Simulation summary

Formula	Space group	System	Functional	Remark	Result
a Ga vacancy near the interface of pseudomorphic Al0.25Ga0.75N on GaN(0001)	-	4.2 Å into the Al0.25Ga0.75N from interface 1, the Ga face, (0001), of GaN against Al0.25Ga0.75N	r²SCAN	one site in one model; a metastable level in HSE06; a broken-symmetry spin state; the same calculation in HSE06 missed its lab check	transition level above valence band of GaN (+1/0) 0.02 eV
K on Nb's site in amorphous NbN	-	mean over sites	PBEsol on r2SCAN geometries	not checked against measurements; a learned potential made the glass	substitution energy (against bulk K and bulk Nb) 3.91 eV
F diffusion along the coincidence interface of Ru(0001) with Si-terminated 3C-SiC(111)	-	4:3 heterointerface supercell, azimuthal angle 30°, misfit strain of 1.4% and 1.4% accommodated in SiC	r²SCAN	this method missed its lab check; an idealized interface; not relaxed in its magnetic state	migration barrier of the pair of substitutional F and a vacancy on Ru sites (along [2-1-10]) 2.45 eV; migration barrier of the pair of substitutional F and a vacancy on Ru sites (along [01-10]) 2.45 eV
gaseous Ir(acac)(C4H6)	-	name: (acetylacetonato)(butadiene)iridium	binary-encounter-Bethe (BEB) theory on G0W0 levels//ωB97X-D3(BJ)	not checked against measurements	peak total electron-impact ionization cross section 35.3 Å²; electron energy at the peak of the ionization cross section 74 eV
α-cristobalite SiO2(101) slab bearing 4.9 single silanols (≡Si-OH) per square nanometer of surface	-	those unreacted O-H bonds that were held in place (4 per cell) around the step Ru(chd)(CO)3 → Ru(chd)(CO)2* + CO (chd = 1,3-cyclohexadiene), A_cell = 1.6 nm²	finite-field PBEsol	not checked against measurements; each bond is taken as a local mode	summed infrared intensity of their stretches (before the step, field normal to the surface) 24 km/mol
cubic Al4AsSb3	P-43m, cubic	iron substituting for aluminum, ordered alloy	DD-RSH-CAM	this method missed its lab check on levels	zero phonon line (electron capture at charge 0) 1.25 eV; relaxation energy (electron capture at charge 0) 0.10 eV; emission peak if radiative (electron capture at charge 0) 1.15 eV; emission width at 300 K (electron capture at charge 0) 0.17 eV
HfO4Zr	Pc, monoclinic	aluminum substituting for hafnium paired with tantalum substituting for hafnium, polar orthorhombic phase, Hf and Zr in alternate (001) planes, charge +1, spin 1/2, about C1 symmetry, nucleus: O with 1 Al at 1.95 Å, 1 Zr at 2.37 Å and 1 Hf at 2.47 Å, with the most spin	HSE06	-	principal ¹⁷O hyperfine value (smallest in size) 71.0 MHz; principal ¹⁷O hyperfine value (middle in size) 71.4 MHz; principal ¹⁷O hyperfine value (largest in size) -289 MHz; core-polarization part of the isotropic ¹⁷O hyperfine coupling 103 MHz
neutral aqueous hydrolysis of Si(OH)3-F at the Si–F bond	-	model with 6 extra explicit waters, reacting associatively in pure water	LC-ωPBE-D3(BJ)/SMD//B3LYP-D4	this method missed its lab check	Gibbs energy of the reactant complex relative to the separated reactants (25 °C) 4.8 kJ/mol; Gibbs energy of the first transition state relative to the separated reactants (Si-O forms, 25 °C) 39.0 kJ/mol; Gibbs energy of the first intermediate relative to the separated reactants (adduct, 25 °C) 29.4 kJ/mol; Gibbs energy of the second intermediate relative to the separated reactants (adduct, 25 °C) 43.8 kJ/mol; Gibbs energy of the third transition state relative to the separated reactants (Si-F breaks, 25 °C) 64.4 kJ/mol; Gibbs energy of the product complex relative to the separated reactants (25 °C) 19.3 kJ/mol
anatase O2Ti	-	magnesium substituting for titanium, total spin moment of 1 μB in the -1 charge state and 0 μB in the -2 charge state	DD-r2SCAN	one charge is never the lowest (negative U)	transition level above valence band (-1/-2) 1.15 eV; transition level below conduction band (-1/-2) 2.82 eV
hydroxylated wurtzite ZnO(10-10) with 3.0 terminal OH, 3.0 bridging OH and 3.0 H2O per nm²	-	surface O atom (bonded to 3 Zn, and to B of the adsorbate; 1.5 Å below the adsorbate-free surface's top heavy atom) beside the adsorbed product of the step O-H* + BCl3 → O-BCl2* + HCl, surface coverage 0.75 nm⁻²	r2SCAN on r2SCAN+rVV10 geometries	the product may have lower forms	Bader charge of O (ground state) -1.45 e; Bader charge of O (with the core hole, counting its charge) -0.89 e
gallium zinc oxide (amorphous, 2 Ga per 1 Zn)	-	H atom (of a hydroxyl; nearest O at 0.968 and 2.49 Å; its O has Ga at 1.89 Å (which has 4 O), Zn at 2.07 Å (4 O)) at interstitial H (charge -1; as a hydroxyl; nearest metals Ga at 2.4 Å, Zn at 2.6 Å, Zn at 2.7 Å, Zn at 3.1 Å and Ga at 3.2 Å)	LAK on r2SCAN geometries	such values missed their lab check, which had only other elements; a learned potential made the glass; metals trap two of the electrons	quadrupole coupling C_Q of ²H 0.294 MHz; field-gradient asymmetry η 0.04
hexagonal Si2Ta	P6222, hexagonal	Os in solid solution, chemical-potential range limited by precipitation of the pure elements or by vacancies forming spontaneously, without other compounds as competing phases	optB86b-vdW on r2SCAN geometries	the same calculation in r2SCAN missed its lab check; this route is in doubt	equilibrium activation energy of diffusion by Ta vacancies, from its most stable site (Ta-rich) 8.49 eV; equilibrium activation energy of diffusion by Ta vacancies, from its most stable site (Si-rich) 7.07 eV
SiO2 on Si(001)	-	Si atom (bonded to 1 S at 2.05 Å and 3 Si at 2.30 to 2.41 Å; bonded to the added S; 0.7 Å into the Si from the interface) at a Si dangling bond (backed by three Si, a model of the Pb1 centre) with added S (charge -1; at the interface) in a stack	HSE06	one small model of the interface	intrinsic-atomic-orbital (IAO) charge of Si (ground state) 0.16 e
Zn diffusion along the coincidence interface of Cu(111) with O-terminated α-quartz SiO2(0001)	-	matched at 4:1 surface cells, rotated by 0°, SiO2 strained by 2.8% and 2.8%	RPBE	the same calculation in r2SCAN missed its lab check; an idealized interface	migration barrier of the pair of substitutional Zn and a vacancy on Cu sites (along [-101]) 1.06 eV; migration barrier of the pair of substitutional Zn and a vacancy on Cu sites (along [1-21]) 1.06 eV
reactant complex of the gas-phase ligand exchange Mo(N(CH3)2)4 + SiH2I2 → Mo(N(CH3)2)3I + SiH2IN(CH3)2	-	total electron spin 0	PBE0-D3(BJ)//ωB97X-D3(BJ) (ωB97X-V for some structures)	not checked against measurements	enthalpy at 298 K relative to the separated reactants -42.5 kJ/mol
Hf-site Sc in free-standing 1T-HfS2 single layer	-	-	HSE06	such sites, shapes and spins missed their lab check	net spin moment (charge +1) 0.0 μB; distance from the Sc atom to its nearest neighbour, S (charge +1) 2.51 Å; Bader charge of the Sc atom (charge +1) 1.88 e; net spin moment (charge -1) 0.0 μB; distance from the Sc atom to its nearest neighbour, S (charge -1) 2.58 Å; Bader charge of the Sc atom (charge -1) 1.91 e
glassy SnO2	-	one Kr atom, at one cell's bottleneck, in a ring of 5 Sn and 5 O atoms, centred 1.56 Å from the nearest atom of the undisturbed glass, closest contact Kr to O 2.45 Å	transition-state theory on r2SCAN+rVV10	not checked against measurements; a learned potential made the glass; bonds of the glass change; a lower path may be missing; uncertain by an order of magnitude or more; a real film may be far more permeable	log10 of the permeability in mol/(m s Pa) (that cell's, dilute gas, 25 °C) -116.0; log10 of the permeability in mol/(m s Pa) (that cell's, dilute gas, 200 °C) -78.5; log10 of the permeability in mol/(m s Pa) (that cell's, dilute gas, 400 °C) -59.6
SiH4 adsorbed on Si-terminated PtSi(011) (axes b < a < c) precovered with 5.1 F per nm²	-	1.58 nm² cell	rev-vdW-DF2	it may split as it lands	net Bader charge on the adsorbate 0.12 e; work function change on adsorption -0.34 eV; highest harmonic wavenumber of the adsorbate 2217 cm-1
Au_Ru substitutional defect in amorphous Ru46W28N26	-	averaged over sites	RPBE on r2SCAN geometries	not checked against measurements; a learned potential made the glass; only 2 sites gave a value	substitution energy (against bulk Au and bulk Ru) 0.69 eV
dissociation of adsorbed CH2CC into adsorbed CH2 and C2 on the Al-terminated Ni2Al3(10-11) surface	-	-	RPBE//rev-vdW-DF2	not checked against measurements	reaction energy (each species adsorbed separately) 0.21 eV
orthorhombic SiTi	Pnma, orthorhombic	Re in solid solution, chemical-potential range limited by precipitation of the pure elements or by vacancies forming spontaneously, without other compounds as competing phases	r²SCAN	not checked against measurements	equilibrium activation energy of diffusion as an interstitial, from its most stable site (Ti-rich) 5.45 eV; equilibrium activation energy of diffusion as an interstitial, from its most stable site (Si-rich) 6.06 eV
amorphous In-Ga-Zn oxide (In:Ga:Zn = 4:1:1)	-	O atom (bonded to 4 In; 2.99 Å from the defect) at an O vacancy with one H 3.5 Å away (charge -1; as H on metal; the missing O was bonded to 2 In and 1 Ga; the metals nearest to the vacant site are In at 1.7 Å, In at 1.8 Å, In at 2.1 Å, In at 3.0 Å and In at 3.6 Å)	r²SCAN	not checked against measurements; a learned potential made the glass; it may ionize in a larger cell; metals trap two of the electrons, and in HSE06 such forms are almost never as stable as charge +1; without the cell's charged background, about 0.2 eV higher per unit of positive charge; with the core hole its sign may differ	initial-state O 1s binding-energy shift (relative to its element's mean in the defect-free film) 0.12 eV; initial-state O 1s binding-energy shift (relative to the same atom without the defect) -0.07 eV
amorphous multicomponent oxide with In, Ga and Zn cations in a mole ratio of 3:2:1	-	Zn atom (bonded to 5 O at 1.90 to 2.33 Å), quenched sample no. 6, free of defects	HSE06 on r2SCAN geometries	such values missed their lab check; a learned potential made the glass	quadrupole coupling C_Q of ⁶⁷Zn 23.2 MHz
fourth intermediate in the aqueous cleavage of the Si-N bond of Si(NH2)2-NH in the ring Si(NH2)2NH(SiH2NH)3 (a cluster model of silicon nitride) by water (helped by H3PO4)	-	3 further explicit waters, etchant at 1 mol/L, associative path; at this point: adduct	B3LYP-D4/C-PCM	-	Si-N distance (bond to the leaving group) 1.830 Å
individual S atom on the (0001) surface of Ti	-	-	transition-state theory on RPBE	the same calculation in r2SCAN+rVV10 missed its lab check on barriers; the prefactor is assumed, and may be tenfold off	rate per path of hopping in the easiest direction (25 °C) 1e+10 s⁻¹; rate per path of hopping in the easiest direction (100 °C) 4.6e+10 s⁻¹; rate per path of hopping in the easiest direction (250 °C) 2.8e+11 s⁻¹
shorted metal-ferroelectric-metal structure of Pca2_1 HfO2(111) with Ru(0001) as top and bottom electrodes	-	6 cation planes thick, hcp Ru strained to fit the film, abrupt single-domain model, polarization counted from cubic fluorite, with 1/2 O removed for each outermost cation at its top interface, polarized toward the top interface, planes counted from the interface that the polarization points away from	r2SCAN+rVV10	not checked against measurements	mean cation Bader charge in cation plane 1 2.56 e; mean cation Bader charge in cation plane 2 2.66 e; mean cation Bader charge in cation plane 3 2.66 e; mean cation Bader charge in cation plane 4 2.66 e; mean cation Bader charge in cation plane 5 2.66 e; mean cation Bader charge in cation plane 6 2.29 e
aqueous reaction of water with the SiO2 model cluster Si(OH)3-OSi(OH)3 that breaks the Si–O bond	-	model with 6 extra explicit waters, reacting associatively in pure water	ωB97M-V/SMD//B3LYP-D4	this method missed its lab check	electronic energy of the third intermediate relative to the separated reactants (adduct) -16.4 kJ/mol; electronic energy of the fourth transition state relative to the separated reactants (Si-O breaks) -13.0 kJ/mol; electronic energy of the product complex relative to the separated reactants -57.0 kJ/mol
amorphous In-Ga oxide (In:Ga = 2:1)	-	In atom (with a share of the trapped electrons; neighbours O at 2.16, 2.19, 2.20 and 2.30 Å; nearest metal In at 2.77 Å; 4.82 Å from the defect) at interstitial H (charge -1; as a hydroxyl; nearest metals In at 2.4 Å, In at 2.5 Å, In at 2.5 Å, In at 2.6 Å and Ga at 3.0 Å)	r2SCAN ΔSCF	not checked against measurements; a learned potential made the glass; metals trap two of the electrons, and in HSE06 such forms are almost never as stable as charge +1; includes a lasting rearrangement of the glass; without the cell's charged background, about 0.2 eV higher per unit of positive charge	core-level In 3d binding-energy shift (relative to its element's mean in the defect-free film) -0.15 eV
P_Ni substitutional defect in amorphous Ni50Ta50	-	averaged over sites	r²SCAN	not checked against measurements; a learned potential made the glass; only 2 sites gave a value	substitution energy (against bulk P and bulk Ni) -1.14 eV
CH2CHCH* + O* → CHCHCH* + OH* step on the (100) surface of Ir	-	-	harmonic transition-state theory on RPBE//rev-vdW-DF2	-	log10 of the forward rate constant in s⁻¹ (200 °C, per site at unit coverages) 2.8; log10 of the forward rate constant in s⁻¹ (300 °C, per site at unit coverages) 4.6; log10 of the forward rate constant in s⁻¹ (400 °C, per site at unit coverages) 5.9; log10 of the backward rate constant in s⁻¹ (300 °C, per site at unit coverages) -0.3
gaseous InEt(hmds)	-	name: (bis(trimethylsilyl)amido)(ethyl)indium	G0W0@ωB97X-D3(BJ)//ωB97X-D3(BJ)	not checked against measurements	binding energy of occupied level 25 (counted from the highest, with levels of like energy grouped) 23.7 eV; binding energy of occupied level 26 (counted from the highest, with levels of like energy grouped) 23.8 eV; binding energy of occupied level 27 (counted from the highest, with levels of like energy grouped) 24.1 eV; binding energy of occupied level 28 (counted from the highest, with levels of like energy grouped) 24.7 eV
GaN in the flat-layer P6_3/mmc-type hexagonal structure (planarity imposed), with Li on 16.7% and Nb on 16.7% of cation sites	-	zero external stress, random alloy modelled by one Ga32Li8Nb8N48 SQS	PBEsol	the same calculation in HSE06 missed its lab check; a structure has almost no gap, so the k-mesh may be too coarse	calculated band gap (counting any defect levels) 0.00 eV